DFT results

compound & theory & activation barrier from the adsorbed reactant [eV] \\
\hline
the reaction MoO(NH3)(OH)* → MoO(NH3)* + OH* on Mo/N-terminated β-Mo2N(001) & RPBE//rev-vdW-DF2 & 1.03 \\